With TASK, we obtain for interstitial C near the interface of SiO2 on the polar faces of 4H-SiC (0.5 Å into the 4H-SiC from interface 1, the Si face, (0001), of 4H-SiC against SiO2, bonded to 2 C + 1 Si at charge +2, bonded to 1 C + 3 Si at charge -2) (remark: one site in one model; a lower state of another sort isn't counted; the same calculation in HSE06 missed its lab check) a 0/-1 trap level above the valence band edge of 4H-SiC of 2.01 eV.